Crystal & Symmetry & System & Method & Mean lattice thermal conductivity at 300 K by the Boltzmann equation in a learned potential [W/(m K)] & Lattice thermal conductivity in its best direction at 300 K by the Boltzmann equation in a learned potential [W/(m K)] & Lattice thermal conductivity in its worst direction at 300 K by the Boltzmann equation in a learned potential [W/(m K)] & Ratio of the best direction's lattice thermal conductivity to the worst's at 300 K by the Boltzmann equation in a learned potential & Mean lattice thermal conductivity with one isotope of each element at 300 K by the Boltzmann equation in a learned potential [W/(m K)] & Mean width of the phonons, as a share of their frequency, at 300 K by the Boltzmann equation in a learned potential [%] \\
\hline
AlGaN$_{2}$ & #115 & temperature: 300 & Boltzmann equation in PET-MAD (on a structure that the potential relaxed and DFT didn't) & 102.5 & 121.5 & 64.7 & 1.88 & 112.1 & 0.2 \\